Computed values

Formula & Symmetry & Case & Method & Remark & Result & experiment \\
\hline
orthorhombic NaLiB2C2 & Pmm2 & - & DFT-HSE06 & - & shear modulus (VRH average) 106.6 GPa; E_Hill 258.9 GPa; NaBC–LiBC mixing energy (P-6m2 endmembers as reference) 38.24 meV atom⁻¹; ν (Hill average) 0.215; longitudinal sound velocity v_l (polycrystalline) 11.03 km/s; shear sound speed (polycrystalline) 6.649 km/s & - \\
rhombohedral ZrSHCl & R3m & - & rev-vdW-DF2 & without LO-TO splitting & top zone-centre optical mode 1358 cm⁻¹ & - \\
Pd3Au4Cu & C2/m & - & DFT-HSE06 & - & theoretical band-gap energy 0.00 eV & - \\
AlGaSb2O8 & Cm & - & optB88-vdW & doubtful & hole conductivity effective mass (directional harmonic mean) 4.499 m_0 & - \\
tetragonal TiNi3 & I4/mmm & (100) surface plane, 3.5 Å slab & TM & - & density of states within about 0.2 eV of the Fermi energy 1.205 states/eV per atom & - \\
trigonal La3AgAl3Ge2 & P31m & neutral Al vacancy, 27-atom supercell & DFT-r2SCAN & - & density of states within about 0.4 eV of the Fermi energy 0.446 states/eV per atom & - \\
hexagonal La6AlSb2 & P-62m & (10-10) surface plane, 7.3 Å slab & DFT-r2SCAN & - & density of states within about 0.2 eV of the Fermi energy 1.680 states/eV per atom & - \\
trigonal Sr2NiCu3Si2 & P3m1 & neutral interstitial B atom, 32-atom supercell & DFT-HSE06 & - & density of states within about 0.4 eV of the Fermi energy 0.274 states/eV per atom & - \\
tetragonal Si3Ge2Sn & I-4m2 & - & DFT-HSE06 & - & volume per atom 23.1 Å³ per atom & - \\
tetragonal Mn8Co & I4/mmm & - & DFT-r2SCAN & not the ground state; doubtful & elastic modulus C33 406.2 GPa; elastic modulus C44 190.8 GPa; ν (Hill average) 0.314; longitudinal sound velocity v_l (polycrystalline) 7.380 km/s; shear sound speed (polycrystalline) 3.839 km/s; Debye temperature derived from elastic moduli 586.4 K & - \\
tetragonal SrPdSi3 & I4mm & (100) surface plane, 6.4 Å slab & DFT-PBEsol & - & vacuum work function 3.88 eV & - \\
monoclinic TaSn3S6Se2 & Pm & isolated sheet, 1-layer-thick film & rVV10 & - & enthalpy of formation -0.49 eV per atom & - \\
MoSeTe & - & As-for-Te substitution in a sheet, 1 in every 12 substituted & DFT-PBEsol & doubtful & vacuum work function 4.97 eV & - \\
triclinic SnGe2SSe2 & P1 & neutral S-on-Se antisite (site 4 of 4), 36-atom supercell & DFT-PBEsol & - & theoretical HOMO-LUMO energy gap ΔE_HL 0.054 eV & - \\
IrRhNi2Al4 & P4/mmm & (110) surface, 8.3 Å film & DFT-PBEsol & - & vacuum work function 4.88 eV & - \\
FeSi2 & Cmce & - & TASK & - & theoretical largest spacing between adjacent energy levels near the Fermi level 1.052 eV; theoretical HOMO-LUMO energy gap ΔE_HL 1.052 eV & band gap = 0.87 eV (direct, optical absorption) \\
tetragonal W5RuIr4 & P4/mmm & - & DFT-PBEsol & - & bulk modulus K 358 GPa & - \\
rhombohedral FeCo3 & R-3m & (11-20) surface plane, 3.7 Å slab & DFT-HSE06 & - & density of states within about 0.2 eV of the Fermi energy 0.179 states/eV per atom; spin polarisation near the Fermi level 27.77 %; maximum spin magnetic moment on a single atom 3.347 μ_B & - \\
monoclinic ZrGa2Al3 & C2/c & - & PET-MAD-S 1.6 (machine-learned potential) & without LO-TO splitting & top zone-centre optical mode 333 cm⁻¹ & - \\
tetragonal TaMo2CrN2 & P4mm & Pb-for-Ta substitution, 1 in every 4 substituted & MS0 & doubtful & density of states within about 0.4 eV of the Fermi energy 0.364 states/eV per atom; spin polarisation near the Fermi level -4.88 %; total spin magnetic moment of the cell 6.993 μ_B; maximum spin magnetic moment on a single atom 2.212 μ_B & - \\
tetragonal FePt2Ga & I4/mmm & (100) surface plane, 7.8 Å slab & DFT-r2SCAN & doubtful & spin polarisation near the Fermi level -50.59 % & - \\
tetragonal MgBeSi2P4 & I-4 & - & DFT-r2SCAN & - & enthalpy of formation -0.44 eV per atom & - \\
monoclinic Cu2CdSiS2Te2 & C2 & Sb-for-Te substitution, 1 in every 8 substituted & DFT-PBEsol & - & ΔE_sub 0.97 eV & - \\
tetragonal Cu2InMnSe4 & I-42m & Ni-for-Mn substitution, 1 in every 4 substituted & DFT-PBEsol & - & density of states within about 0.4 eV of the Fermi energy 0.435 states/eV per atom; spin polarisation near the Fermi level 29.20 %; total spin magnetic moment of the cell 12.88 μ_B; maximum spin magnetic moment on a single atom 3.837 μ_B & - \\
CuB2C8N8 & - & isolated sheet & DFT-PBEsol & - & electron affinity χ 7.79 eV & - \\
tetragonal Ba2Au3Zn4Sn & P-4m2 & neutral interstitial C atom, 30-atom supercell & DFT-r2SCAN & - & density of states within about 0.4 eV of the Fermi energy 0.405 states/eV per atom & - \\
cubic Ti3Sn & Pm-3m & - & rev-vdW-DF2 & - & density of states within about 0.4 eV of the Fermi energy 1.528 states/eV per atom & - \\
tetragonal Ta2NbO6 & P42/mnm & (001) surface plane, 13.0 Å slab & DFT (LDA) & doubtful: it includes the strain energy of another functional's geometry & surface energy γ 2.17 J/m2 & - \\
cubic Mn3Ir & Pm-3m & (111) surface plane, 4.1 Å slab & DFT-PBEsol & - & average distance from each atom to its closest neighbor 2.321 Å; vertical distance between the film's topmost and bottommost nuclei 1.984 Å; minimum atomic pair distance r_min 2.289 Å & - \\
orthorhombic TaPt2Pd & Pmmn & Zr-for-Ta substitution, 1 in every 8 substituted & DFT-r2SCAN & - & lattice parameter along the a axis 4.577 Å; b-axis length 5.564 Å; c-axis lattice parameter 4.880 Å; average nearest-neighbor distance at the 12-coordinate dopant site 2.827 Å; lattice volume change on a per-atom basis 0.670 % & - \\
BaH2TeO2F4 & Pmn21 & - & DFT-PBEsol & - & shear modulus (VRH average) 18.39 GPa; E_Hill 48.05 GPa; ν (Hill average) 0.306; longitudinal sound velocity v_l (polycrystalline) 3.748 km/s; shear sound speed (polycrystalline) 1.980 km/s & - \\
monoclinic Sc2ZrTi3Mn2P4 & Cm & - & r²SCAN+rVV10 & doubtful: it includes the strain energy of another functional's geometry & Sc2Zr3Ti3P4–Sc2Ti3Mn3P4 mixing energy (Pmm2 endmembers as reference) 11.99 meV atom⁻¹ & - \\